C36H34CoN2O6 [P-1] by r2SCAN+rVV10 => Pugh ratio (K/G) 2.09, P-wave velocity V_P 4.10 km/s, speed of sound (transverse waves) 2.22 km/s, mean sound speed 2.47 km/s, characteristic Debye temperature Θ 349 K, glass limit of κ_lat 1.1 W/(m K)
TlSc2IO8 [Cmmm] by HSE => calculated band-gap energy 3.0 eV
Y6Bi5Sb [C2/m] by r2SCAN+rVV10 => C46 18.8 GPa
BaYPuO6 [P-31c] by r²SCAN => 300 K effective density of valence-band states N_V 1.1e+20 cm⁻³, VB1–VB2 splitting in the spin channel of the VBM 0.07 eV, energy offset to the valence-band maximum of the other spin channel 0.13 eV
C17H10N2O4 [P-1] by r2SCAN+rVV10 shifted to the HSE06 gap => refractive index n (λ → ∞) 1.81, electronic dielectric constant 3.28, real refractive index (589 nm) 1.87, zero-frequency electronic birefringence Δn(0) 0.265, refractive-index anisotropy at 589 nm 0.294, ν_d 18
ZrAgGa [P-62m] by r²SCAN => Ga 4p electron count per atom (filled states) 2.7, normalized first moment of the occupied Ga 4p projected density of states about E_F -2.56 eV
Hf2Pd3Cu [P4mm] by r²SCAN => optical absorption per unit volume of a small spherical particle in water between 400 and 700 nm 11 μm²/μm³, optical absorption per unit volume of a small spherical particle in water between 700 and 1350 nm 10 μm²/μm³
C16H10N4 [C2] by r2SCAN+rVV10 => Bader partial charge averaged over C sites 0.27 e, Bader partial charge averaged over H sites 0.08 e, Bader partial charge averaged over N sites -1.28 e
BaCu2In3 [P6/mmm] by r²SCAN => barium electric field gradient (V_zz) 6.96 ×10²¹ V/m², EFG asymmetry parameter η at the Ba site 0.00, magnitude of the Ba quadrupole coupling constant 39.7 MHz, highest Ba NQR frequency 19.9 MHz, copper electric field gradient (V_zz) -0.67 ×10²¹ V/m², EFG asymmetry parameter η at the Cu site 0.00
CsLiCeS3 [P21/m] by r2SCAN+rVV10 => C44 20.2 GPa, C55 15.2 GPa, C66 18.9 GPa, C15 1.1 GPa, C25 1.9 GPa, C35 6.1 GPa
Y4NiSe3 [Cmmm] by r²SCAN => Y 4d electron count per atom (filled states) 2.1, normalized first moment of the occupied Y 4d projected density of states about E_F -2.88 eV, Ni 3d electron count per atom (filled states) 8.9, normalized first moment of the occupied Ni 3d projected density of states about E_F -2.00 eV, Se 4p electron count per atom (filled states) 4.7, normalized first moment of the occupied Se 4p projected density of states about E_F -4.63 eV
Cu4Au4Zn [I4/mmm] by r²SCAN => unscreened intraband plasma energy 7.53 eV, −ε_1/ε_2 at 633 nm 2.2, solar absorptivity of the opaque material 21 %, visible light transmittance of a 10 nm film 45 %, width of the hyperbolic frequency range 0.00 eV, mean interband ε″ (800–2500 nm) 33
Ba3Pd2Ge4 [C2/m] by r²SCAN => unscreened intraband plasma energy 3.04 eV, minimum principal-axis bare plasma energy ħω_p,min 0.90 eV, lowest plasmon energy 11.07 eV, solar absorptivity of the opaque material 53 %, visible light transmittance of a 10 nm film 43 %, width of the hyperbolic frequency range 0.10 eV
CaHfTiPt2 [I-4m2] by r²SCAN => Bader partial charge averaged over Ca sites 1.42 e, Bader partial charge averaged over Hf sites 1.55 e, Bader partial charge averaged over Ti sites 1.38 e, Bader partial charge averaged over Pt sites -2.17 e
Y3MgAl2 [P4/mmm] by r²SCAN => magnitude of the Al quadrupole coupling constant 2.19 MHz, highest Al NQR frequency 0.657 MHz
Au2AgIn [Fm-3m] by r²SCAN => ε″ (interband, 0.5 eV) 82, ε″ (interband, 0.75 eV) 32, ε″ (interband, 1 eV) 11, ε″ (interband, 1.25 eV) 7.2, ε″ (interband, 1.5 eV) 6.9, ε″ (interband, 2 eV) 15